Calculated properties

Cs16Ag7In8BrCl48 (space group I4/mmm) | HSEsol | calculated band gap: 2.42 eV
CaY$_{2}$Te$_{4}$ (space group Pnma) | HSE06 hybrid DFT | calculated band gap: 2.14 eV